{"formula": "Rb2LiEuCl6", "sg": "Fm-3m", "xc": "the free ion's multiplets", "free-ion μ_eff of the f ion at room temperature [μ_B]": 3.1}
{"formula": "EuAsO4", "sg": "I41/amd", "xc": "the free ion's multiplets", "free-ion μ_eff of the f ion at room temperature [μ_B]": 3.1}
{"formula": "LiSmSn2", "sg": "Cmcm, orthorhombic", "xc": "the free ion's multiplets", "free-ion μ_eff of the f ion at room temperature [μ_B]": 1.6}
{"formula": "EuTiTaO6", "sg": "P312, trigonal", "xc": "the free ion's multiplets", "free-ion μ_eff of the f ion at room temperature [μ_B]": 3.1}